[N12-SX] Co3Si in P63/mmc, As substituting for Si, 1 in 6: near-Fermi-level density of states (DOS, window half-width ≈ 0.4 eV) = 0.473 states/eV per atom
[MS-B86bl] MoNi2Al intermetallic in P4/mmm, (110) surface, thickness t = 7.6 Å (remark: doubtful: it includes the strain energy of another functional's geometry): surface formation energy = 2.22 J/m^2
[r²SCAN+rVV10+SOC] GaB5P6 in P1, Ge_B center (site 3 of 5), 1 out of 10 (remark: doubtful: it includes the strain energy of another functional's geometry): substitution energy = 2.32 eV
[DFT (r2SCAN)] ZrTi3Ge2 (zirconium titanium germanide) in I4mm: near-Fermi-level density of states (DOS, window half-width ≈ 0.4 eV) = 0.936 states/eV per atom
[hybrid DFT (HSE06)] MgSbTe2Br in C2/m: cell parameter a = 14.37 Å, cell length b = 4.123 Å, cell parameter along the c axis = 10.89 Å, mass per unit volume = 4.959 g/cm³, average distance from each atom to its closest neighbor = 2.800 Å, β (conventional cell) = 93.05 °
[DFT-PBEsol] Al2InBP4 in Amm2: θ_D from elastic constants = 472.4 K
[SCAN+rVV10] TiAu3Zn2 in P4/mmm, (110) surface, 10.8 Å film: work function φ = 4.73 eV
[r²SCAN+SOC] SnGe2 in Cm, As substituting for Ge (site 6 of 8), 1 in 24: near-Fermi-level density of states (DOS, window half-width ≈ 0.4 eV) = 0.161 states/eV per atom